Computed values

formula & system & theory & remark & energy of reaction for ligand uptake [eV] \\
\hline
CdF2(111) & reaction Cd* + F* + Ga(NMe2)3(g) → Cd(NMe2)* + GaF(NMe2)2(g) at a top Cd atom (originally bonded to 7 F), 1.50 nm² cell & RPBE//r2SCAN+rVV10 & not checked against measurements; a state may be metastable & 0.55 \\
amorphous HfOF2 & reaction Hf* + F* + HNMe2(g) → Hf(NMe2)* + HF(g) at a top Hf atom (originally bonded to 6 F), 1.39 nm² cell & RPBE//r2SCAN+rVV10 & not checked against measurements; one site of one small amorphous model & 1.76 \\
(01-12) GaF3 at the fivefold site & reaction Ga(acnac)2* + F* + Hacnac(g) → Ga(acnac)3* + HF(g) (acnac = 4-iminopent-2-en-2-olate) at a top Ga atom (originally bonded to 5 F), 2.01 nm² cell & r2SCAN+rVV10 & not checked against measurements; a state may be metastable & 0.48 \\
MgF2(110) & reaction Mg* + F* + H(Me2amd)(g) → Mg(Me2amd)* + HF(g) (Me2amd = N,N'-dimethylacetamidinate) at a top Mg atom (originally bonded to 5 F), 1.58 nm² cell & ωB97M-V//r2SCAN+rVV10 & not checked against measurements & 0.34 \\
(100)-oriented β-ZrF4 surface & reaction Zr* + en(g) → Zr(en)* (en = ethylenediamine) at a top Zr atom (originally bonded to 6 F), 1.54 nm² cell & HSE06-D3(BJ)//r2SCAN+rVV10 & not checked against measurements & -2.63 \\
fluorinated β-phase Ga2O3(010) with 11.6 F per square nanometre & reaction Ga(NH2)* + F* + NH3(g) → Ga(NH2)2* + HF(g) at a top Ga atom (originally bonded to 3 F and 2 O), 1.37 nm² cell & rev-vdW-DF2//r2SCAN+rVV10 & not checked against measurements; the surface is metastable, as it has a lower form & -0.14 \\
6-fold site of α-AlF3(01-12) & reaction Al(hfac)* + F* + Hhfac(g) → Al(hfac)2* + HF(g) at a top Al atom (originally bonded to 6 F), 1.92 nm² cell & HSE06-D3(BJ)//r2SCAN+rVV10 & not checked against measurements; a state may be metastable & 0.47 \\
(111)-oriented β-PbF2 surface & reaction Pb(OCH3)* + F* + CH3OH(g) → Pb(OCH3)2* + HF(g) at a top Pb atom (originally bonded to 7 F), 1.35 nm² cell & HSE06-D3(BJ)//r2SCAN+rVV10 & not checked against measurements; may include a rearrangement of the surface & 0.57 \\
HfF4(-111) & reaction Hf(NMe2)* + F* + HNMe2(g) → Hf(NMe2)2* + HF(g) at a top Hf atom (originally bonded to 6 F), 1.78 nm² cell & r2SCAN+rVV10 & not checked against measurements; a state may be metastable & 0.94 \\
CaF2(111) & reaction Ca(NMe2)* + F* + HNMe2(g) → Ca(NMe2)2* + HF(g) at a top Ca atom (originally bonded to 7 F), 1.52 nm² cell & ωB97M-V//r2SCAN+rVV10 & not checked against measurements; a state may be metastable & 2.18 \\
CuCl(110) & reaction Cu* + pyridine(g) → Cu(py)* (py = pyridine) at a top Cu atom (originally bonded to 3 Cl), 1.60 nm² cell & r2SCAN+rVV10 & not checked against measurements; the whole slab distorted, so it may not be the real surface & -1.17 \\
pristine (0001) facet of h-La2O3 & reaction La* + Hacnac(g) → La(acnac)* + H* (on O) (acnac = 4-iminopent-2-en-2-olate) at a top La atom (originally bonded to 6 O), 1.20 nm² cell & HSE06-D3(BJ)//r2SCAN+rVV10 & not checked against measurements & -1.67 \\
fluorinated monoclinic ZrO2(-111), with 18.0 F per nm² & reaction ZrCl2* + F* + SiCl4(g) → ZrCl3* + SiFCl3(g) at a top Zr atom (originally bonded to 6 F; already out on the surface, 6.4 Å from its lattice site), in a rebuilt form of the surface, 1.33 nm² cell & ωB97M-V//r2SCAN+rVV10 & not checked against measurements; the surface has many rebuilt forms, and lower ones may exist; the surface is metastable, as it has a lower form & -0.26 \\
chlorinated m-HfO2(-111) with 9.2 Cl/nm² & reaction Hf(acnac)2* + Cl* + Hacnac(g) → Hf(acnac)3* + HCl(g) (acnac = 4-iminopent-2-en-2-olate) at a top Hf atom (originally bonded to 4 O and 3 Cl), 1.31 nm² cell & r2SCAN+rVV10 & not checked against measurements; includes the strain of a crowded layer; may include a rearrangement of the surface & 0.32 \\
fluorinated rutile SnO2(110) slab with 9.3 surface F per nm² & reaction Sn(CH3)2* + F* + CH4(g) → Sn(CH3)3* + HF(g) at a top Sn atom (originally bonded to 5 O and 1 F), 1.29 nm² cell & rev-vdW-DF2//r2SCAN+rVV10 & not checked against measurements; a state may be metastable; sensitive to the slab's thickness & 1.33 \\
MnCl2(10-14) & reaction MnI* + Cl* + HI(g) → MnI2* + HCl(g) at a top Mn atom (originally bonded to 5 Cl), 1.58 nm² cell & r2SCAN+rVV10 & not checked against measurements & -0.08 \\
NiF2(110) & reaction Ni(OCH3)* + F* + CH3OH(g) → Ni(OCH3)2* + HF(g) at a top Ni atom (originally bonded to 5 F), 1.20 nm² cell & HSE06-D3(BJ)//r2SCAN+rVV10 & not checked against measurements & 0.22 \\
adatom-bearing Ni(111) & reaction Ni* + Htfac(g) → Ni(tfac)* + 0.5 H2(g) (tfac = trifluoroacetylacetonate) at the added Ni atom (originally bonded to 3 Ni), 1.30 nm² cell & rev-vdW-DF2//r2SCAN+rVV10 & not checked against measurements & -1.36 \\
CuCl2(001) & reaction Cu* + Cl* + CF3COOH(g) → Cu(CF3COO)* + HCl(g) at a top Cu atom (originally bonded to 4 Cl), 1.67 nm² cell & HSE06-D3(BJ)//r2SCAN+rVV10 & not checked against measurements; a lower magnetic state may exist & 0.78 \\
clean CaO(100) slab & reaction CaCl2(py)* + pyridine(g) → CaCl2(py)2* (py = pyridine) at a top Ca atom (originally bonded to 5 O), 1.37 nm² cell & r2SCAN+rVV10 & not checked against measurements; a state may be metastable; crowded by its periodic images & -0.08 \\
fluorinated α-Al2O3(0001), with 15.3 F per nm² & reaction Al(CH3COO)2* + F* + CH3COOH(g) → Al(CH3COO)3* + HF(g) at a top Al atom (originally bonded to 3 O and 3 F), 1.37 nm² cell & r2SCAN+rVV10 & not checked against measurements & -0.12 \\
clean CoO(100) slab & reaction Co* + CF3COOH(g) → Co(CF3COO)* + H* (on O) at a top Co atom (originally bonded to 5 O), 1.42 nm² cell & r2SCAN+rVV10 & not checked against measurements & -1.85 \\
CoCl2(10-14) surface with one added formula unit of CoCl2 & reaction Co* + PEt3(g) → Co(PEt3)* at the added Co atom (originally bonded to 4 Cl), 1.49 nm² cell & rev-vdW-DF2//r2SCAN+rVV10 & not checked against measurements & -2.20 \\
SnF4(001) & reaction SnH3* + F* + SiH4(g) → SnH4* + SiH3F(g) at a top Sn atom (originally bonded to 6 F), 1.65 nm² cell & HSE06-D3(BJ)//r2SCAN+rVV10 & not checked against measurements; a state may be metastable & 0.04 \\
(100) ScF3 at the fivefold site & reaction Sc* + F* + iPrOH(g) → Sc(OiPr)* + HF(g) at a top Sc atom (originally bonded to 5 F), 1.62 nm² cell & ωB97M-V//r2SCAN+rVV10 & not checked against measurements; includes a rearrangement of the surface & 0.22 \\
bare anatase TiO2(101) & reaction Ti(tfac)* + Htfac(g) → Ti(tfac)2* + H* (on O) (tfac = trifluoroacetylacetonate) at a top Ti atom (originally bonded to 5 O), 1.55 nm² cell & ωB97M-V//r2SCAN+rVV10 & not checked against measurements; a state may be metastable; the last uptake includes an O atom's return to its site & -1.08 \\
InF3(01-12) & reaction In(PEt3)* + PEt3(g) → In(PEt3)2* at a top In atom (originally bonded to 6 F), 1.17 nm² cell & RPBE//r2SCAN+rVV10 & not checked against measurements; a state may be metastable; crowded by its periodic images & 0.21 \\
clean (111) surface of bixbyite Y2O3 & reaction Y(tfac)2* + Htfac(g) → Y(tfac)3* + H* (on O) (tfac = trifluoroacetylacetonate) at a top Y atom (originally bonded to 5 O), 1.94 nm² cell & ωB97M-V//r2SCAN+rVV10 & not checked against measurements; a state may be metastable & -2.44 \\
amorphous HfF4 & reaction Hf(NMe2)3* + F* + Ga(NMe2)3(g) → Hf(NMe2)4* + GaF(NMe2)2(g) at a top Hf atom (originally bonded to 6 F), 1.39 nm² cell & RPBE//r2SCAN+rVV10 & not checked against measurements; a state may be metastable; one site of one small amorphous model & -0.13 \\
ZnF2(110) & reaction Zn* + CH3CN(g) → Zn(CH3CN)* at a top Zn atom (originally bonded to 5 F), 1.65 nm² cell & ωB97M-V//r2SCAN+rVV10 & not checked against measurements & -1.25 \\
bare rutile-phase GeO2(110) slab & reaction Ge(acac)3* + Hacac(g) → Ge(acac)4* + H* (on O) at a top Ge atom (originally bonded to 5 O), 1.43 nm² cell & ωB97M-V//r2SCAN+rVV10 & not checked against measurements; crowded by its periodic images; sensitive to the slab's thickness & -0.56 \\
(01-12) CrF3 at the fivefold site & reaction Cr* + F* + H(Me2amd)(g) → Cr(Me2amd)* + HF(g) (Me2amd = N,N'-dimethylacetamidinate) at a top Cr atom (originally bonded to 5 F), 1.27 nm² cell & HSE06-D3(BJ)//r2SCAN+rVV10 & not checked against measurements & -1.19 \\